gaseous SeH(tBu)⁻, doublet, in loosely held pieces, anion of: (tert-butyl)hydridoselenium / ωB97X-D3(BJ) (remark: the ion is at best metastable) / Hirshfeld charge on the Se atom: -0.78 e / Hirshfeld spin population on the Se atom: 0.01
gaseous SeCl(OEt), name: chloro(ethoxo)selenium / ωB97X-D3(BJ) / Hirshfeld charge on the Se atom: 0.20 e / Hirshfeld charge on the Cl atom: -0.12 e / Hirshfeld charge on the ethoxo ligand: -0.08 e
gaseous SeOBr⁺, singlet, cation of: bromooxoselenium / ωB97X-D3(BJ) / Hirshfeld charge on the Se atom: 0.82 e / Hirshfeld charge on the O atom: -0.10 e / Hirshfeld charge on the Br atom: 0.28 e
gaseous SeF6, name: selenium hexafluoride / ωB97X-D3(BJ) / Hirshfeld charge on the Se atom: 0.75 e / Hirshfeld charge on each F atom: -0.12 e
gaseous Se(NH2)⁺, singlet, cation of: amidoselenium / ωB97X-D3(BJ) / Hirshfeld charge on the Se atom: 0.62 e / Hirshfeld charge on the amido ligand: 0.38 e